First-principles data

β-Si<sub>3</sub>N<sub>4</sub> (0001) facet functionalized with NH<sub>2</sub> at 6.0/nm² and NH at 6.0/nm², Sb atom (in C4H10O2Sb; bonded to 2 O, and to N of the surface) of the adsorbed product of the step N-H* + Sb(OEt)3 → N-Sb(OEt)2* + EtOH, adsorption density 0.67 nm⁻²
functional: HSE06 ΔSCF on r²SCAN+rVV10 geometries
remark: not checked against measurements; the product may have lower forms; less sure, as electrons probably drifted into a level that the hole pulls down
core-level Sb 3d5/2 binding-energy shift (relative to Sb bonded to 3 O in gaseous Sb(OEt)3): -1.86 eV